Task: estimate the HSE06 (relaxed in HSE06) result for substitutional Cl at the O site in amorphous InGaZnO4 quenched at 3 K/ps (remark: a learned potential made the glass; not checked against measurements).
Answer: SD over sites of the energy of incorporation from ½Cl2 into an existing oxygen vacancy (charge 0 before, +1 after, Fermi level at the conduction band edge) 0.58 eV and SD over sites of the energy of incorporation from ½Cl2 into an existing oxygen vacancy (charge +2 before, +1 after, Fermi level at the conduction band edge) 0.72 eV